Calculations on the gas-phase reaction Mo(OiPr)6 → Mo(OiPr)5 + OiPr with PBE0-D3(BJ) yield a Mo-O distance to the leaving ligand in the reactant of 1.913 Å, a total Wiberg-Mayer bond order to the leaving ligand of 0.80, a relaxed force constant of the bond that breaks of 261 N/m, a Bader charge on the leaving ligand in the reactant of -0.52 e and an electronic dissociation energy to unrelaxed fragments of 342 kJ/mol.

Calculations on wurtzite AlN with substitutional Ti (4.17% of cations) and substitutional C (4.17% of anions) (no applied stress, one SQS realization with cell contents Al₄₆Ti₂C₂N₄₆) with DFT (LDA) (remark: the same calculation in r2SCAN+rVV10 missed its lab check) yield an optical permittivity perpendicular to c of 4.69 and an optical permittivity along c of 5.08.

With PBEsol ΔSCF on r2SCAN geometries, we obtain for the complex formed by a S-on-O substitution and interstitial H in alpha-quartz silica (charge +1, atom: O with 2 Si at 1.59 to 1.64 Å, 2.9 Å from the defect) (remark: such values missed their lab check) a core-level O 1s binding-energy shift (relative to the perfect crystal) of 1.07 eV.

Calculations on gaseous Ti(SH)4 (name: tetrakis(sulfanyl)titanium) with B2GP-PLYP-D3(BJ)//ωB97X-D3(BJ) (remark: not checked against measurements) yield a vertical ionization energy of 9.68 eV, an adiabatic ionization energy of 8.99 eV, a vertical electron affinity of 1.58 eV, an adiabatic electron affinity of 2.15 eV and an anion vertical detachment energy of 2.50 eV.